- individual Co adatom on Rh(111) at +1.5% (tensile) in-plane biaxial strain: PBEsol distance to the nearest Rh atom (at its lowest site) 2.32 Å, height above the clean surface's outermost atom (at its lowest site) 1.62 Å, Bader charge (at its lowest site) 0.30 e, magnitude of its Hirshfeld spin moment (at its lowest site) 2.17 μB, energy in the hcp hollow less that in the fcc hollow -0.125 eV